Simulation summary

The reaction C3H9OSi* + H2O → C3H10OSi + OH* at a full inhibitor layer of (dimethylamino)trimethylsilane (bound by SiMe3(NMe2) + H* → SiC3H9* + C2H7N; 3.9 per nm²) on a-Ta₂O₅ with a surface OH coverage of 4.7 per nm² (supercell area of 1.27 nm²) was studied in rev-vdW-DF2//r2SCAN+rVV10 (remark: r2SCAN+rVV10 missed its lab check on layers' densities and losses; one patch of a glass that a learned potential made; the slab has a lower form), where its activation barrier (from the adsorbed state) equals 0.84 eV, its transition-state energy (relative to the separated reactants) equals 0.17 eV, its reaction energy (from the separated reactants to the adsorbed products) equals -0.31 eV, its reaction energy (from the separated reactants to the separated products) equals 0.55 eV and its desorption energy of the gaseous product equals 0.86 eV.